When N diffusing along the (20-21)[1-210] STGB of hcp Ru is calculated with r2SCAN meta-GGA (remark: this method missed its lab check), the total activation energy for diffusion along [1-210] is 0.95 eV, the total activation energy for diffusion along [10-1-4] is 2.21 eV, the change in diffusion activation energy from bulk to boundary (direction of lowest activation energy) is -0.05 eV and the Ea,gb(min) − Ea,bulk + ΔE_seg is -1.31 eV.
We ran r2SCAN meta-GGA on Pt diffusion along the Σ5 (310)[001] symmetric tilt grain boundary in fcc Rh (remark: this method missed its lab check) and found that its total activation energy for diffusion along [1-30] is 1.68 eV.